DFT results

Compound, Symmetry, Method, Remark, Magnetic moment per atom [μB/atom]
gold aluminum sulfide AuAlS2, I-42d, DFT-r2SCAN, -, 0.00
tin(IV) carbonate, R-3, r²SCAN+rVV10, -, 0.00
rubidium neodymium tungsten oxide RbNdW2O8, C2/c, DFT-r2SCAN, 4f moments left out, 0.00
Zn2GeS4, I-42m, DFT-HSE06, -, 0.00
yttrium gold selenide Y5AuSe4, I4/m, DFT-r2SCAN, -, 0.00
gallium molybdenum oxide GaMoO4, C2/m, r²SCAN+U+rVV10, -, 0.00
actinium titanium germanide AcTiGe3, P6_3/mmc, DFT-r2SCAN, -, 0.00
barium indium oxide Ba2InO4, I4/mmm, DFT-r2SCAN, -, 0.14
intermetallic BaMg5Ga3, Cmcm, DFT-r2SCAN, -, 0.00
Y4NiRh3, Pmmm, DFT-r2SCAN, -, 0.00
lead cadmium beryllium oxide PbCd16Be7O24, Pm, r²SCANh, -, 0.00
Li2SiS3, Cmc21, r²SCAN+rVV10, -, 0.00